First-principles data

r²SCAN+rVV10 run on CsLiSeO4 (F-43m) finished: average volume per atom = 19 Å3/atom
r²SCAN run on Ca3YHf2As6 (C2/m) finished: heat of formation = -1.4 eV per atom
HSE run on InGa3PAs3 (Pmm2) finished: computed largest gap near EF = 1.291 eV, computed HOMO-LUMO energy gap ΔEHL = 1.291 eV
HSE run on YAuSi (P63mc), (11-20) slab, 8.5 Å film finished: computed Eg = 0.0 eV
DFT-LDA run on Cs2ZnCl3F2 (Amm2) (remark: doubtful: it relaxed to a cell whose proportions differ from the given one's by over 8%) finished: average volume per atom = 23 Å3/atom
HSE run on WPt6Au (P4/mmm) finished: mean density of states in a window of roughly ±0.4 eV centred on EF = 0.507 states/eV per atom
SCAN0 run on ZrSn2S2Se4 (P3m1), Bi_Sn (next to 3 S and 3 Se), 1 in 8 (remark: doubtful) finished: computed largest gap near EF = 0.612 eV, total spin moment ms of the cell = 0.500 μ_B, largest atomic spin magnetic moment = 0.056 μ_B
r²SCAN run on Ni4CuAl5 (P4/mmm) finished: mean density of states in a window of roughly ±0.2 eV centred on EF = 0.360 states/eV per atom
r²SCAN+SOC run on Tl2SeI4 (I4/mmm), (101) slab, 17.6 Å film finished: E_vac − E_VBM = 5.4 eV
GGA-PBEsol run on TiNi2CuAl2 (Amm2), neutral v_Al (next to 4 Al, 2 Cu, 6 Ni and 2 Ti), 24-atom cell, from the pure elements finished: formation energy = 2.2 eV
HSE run on In2Ga2STe3 (R3m) finished: mean density of states in a window of roughly ±0.4 eV centred on EF = 0.313 states/eV per atom
HSE run on BaLa4 (I4/mmm) (remark: doubtful: it includes the strain energy of another functional's geometry) finished: heat of formation = 0.1 eV per atom
MACE-MPA-0 (machine-learned potential) run on Hf2N (P-3m1), (11-20) slab, 14.4 Å film finished: surface energy σ = 2.0 J m⁻²
PBE0@PBE run on LiNbF6 (R-3), O_F, 16.7% O finished: computed HOMO-LUMO energy gap ΔEHL = 3.666 eV, total spin moment ms of the cell = 1 μ_B, largest atomic spin magnetic moment = 0.515 μ_B
GGA-PBEsol run on Fr2TaCl6 (Fm-3m), (111) slab, 6.0 Å film finished: mean density of states in a window of roughly ±0.2 eV centred on EF = 1.338 states/eV per atom
SCAN+rVV10 run on ScInN2 (Pmma), (100) surface, 11.3 Å film (remark: doubtful: the gap is so narrow that the bands may be crossed or inverted) finished: computed direct band gap = 0.040 eV
GGA-PBEsol run on HfNi7Mn8 (I4/mmm), close pair finished: mean density of states in a window of roughly ±0.4 eV centred on EF = 0.867 states/eV per atom, electron spin polarization in an energy window around EF = -37.62 %, total spin moment ms of the cell = 61.39 μ_B, largest atomic spin magnetic moment = 3.347 μ_B, energy of the pair relative to the two isolated defects = -0.015 eV
MACE-MPA-0 (machine-learned potential) run on LiMgWPd9 (I4/mmm) finished: bulk modulus B0 = 133 GPa
r²SCAN+rVV10 run on Li2TlI3 (P-4m2), neutral I interstitial, 48-atom cell finished: total spin moment ms of the cell = 1 μ_B, largest atomic spin magnetic moment = 0.298 μ_B
r²SCAN run on Sc6SbS4 (P21/m) finished: mean density of states in a window of roughly ±0.4 eV centred on EF = 0.586 states/eV per atom
vdW-DF-cx run on RhAs2 (P21/c), (001) surface, 8.4 Å film finished: work function Φ = 5.0 eV
r²SCAN run on IrAlF6 (R-3), (10-10) slab, 4.3 Å film finished: electron affinity = 6.4 eV
MACE-MPA-0 (machine-learned potential) run on BaPbTi2O6 (Amm2), neutral Pb_Ti, 30-atom cell, from the pure elements (remark: doubtful: it relaxed to a cell whose proportions differ from the given one's by over 8%) finished: formation energy = 7.4 eV
rev-vdW-DF2 run on ZrPtSe3Te (Cm) finished: mean density of states in a window of roughly ±0.4 eV centred on EF = 0.275 states/eV per atom